DFT results

Crystal; Symmetry; Method; Result
Rh2SnTe; P21/c; DFT (r2SCAN); "minimum rhodium–tellurium bond distance d_min 2.59 Å; minimum rhodium–tin bond distance d_min 2.63 Å"
Li2TmScSe4; P2/m, #10; DFT (r2SCAN); "minimum scandium–selenium bond distance d_min 2.73 Å; minimum lithium–selenium bond distance d_min 2.77 Å; minimum thulium–selenium bond distance d_min 2.79 Å"
Fe5Sn; Cmmm, #65; DFT (r2SCAN); "shortest Fe–Fe bond length 2.46 Å; minimum iron–tin bond distance d_min 2.63 Å"
Rh3Zn2Sb; P-3m1, #164; DFT (r2SCAN); "minimum rhodium–zinc bond distance d_min 2.57 Å; minimum rhodium–antimony bond distance d_min 2.65 Å"
Rb2AlHF4; P4/mmm; DFT (r2SCAN); "minimum aluminum–fluorine bond distance d_min 1.80 Å; minimum aluminum–hydrogen bond distance d_min 1.81 Å; minimum rubidium–fluorine bond distance d_min 2.89 Å"
Pt3GeBi2; Cmcm, #63; DFT (r2SCAN); "minimum platinum–germanium bond distance d_min 2.55 Å; minimum platinum–bismuth bond distance d_min 2.85 Å"
CoNb2S4; Pnnm, #58; DFT (r2SCAN); "minimum cobalt–sulfur bond distance d_min 2.38 Å; minimum niobium–sulfur bond distance d_min 2.48 Å"
Sc5Pd6Zn; Immm; DFT (r2SCAN); "minimum scandium–palladium bond distance d_min 2.75 Å; minimum palladium–zinc bond distance d_min 2.82 Å"
Mg2Rh3In; Cmmm, #65; DFT (r2SCAN); "minimum magnesium–rhodium bond distance d_min 2.68 Å; minimum rhodium–indium bond distance d_min 2.71 Å"
Rb2ZrBr4F2; C2/m, #12; r²SCAN+rVV10; "minimum zirconium–fluorine bond distance d_min 1.98 Å; minimum zirconium–bromine bond distance d_min 2.64 Å; minimum rubidium–fluorine bond distance d_min 2.97 Å"
NH4Ge3O4(BO4); P-1, #2; DFT (r2SCAN); "minimum nitrogen–hydrogen bond distance d_min 1.02 Å; minimum boron–oxygen bond distance d_min 1.46 Å; minimum germanium–oxygen bond distance d_min 1.73 Å"
Ba2Eu2Sb2O; I4/mmm, #139; r²SCAN+rVV10; "minimum europium–oxygen bond distance d_min 2.49 Å; minimum barium–oxygen bond distance d_min 2.98 Å; minimum europium–antimony bond distance d_min 3.39 Å"
ZrCuSi; I4/mmm, #139; DFT (r2SCAN); "minimum copper–silicon bond distance d_min 2.47 Å; minimum zirconium–silicon bond distance d_min 2.73 Å"
quadruple perovskite HoCu3Mn4O12; -; r²SCAN+U; "minimum manganese–oxygen bond distance d_min 1.92 Å; minimum copper–oxygen bond distance d_min 1.96 Å; minimum holmium–oxygen bond distance d_min 2.51 Å"
NiIr; C2/m; DFT (r2SCAN); minimum nickel–iridium bond distance d_min 2.55 Å
MgWPt6; Fm-3m; DFT (r2SCAN); "minimum magnesium–platinum bond distance d_min 2.78 Å; minimum tungsten–platinum bond distance d_min 2.78 Å"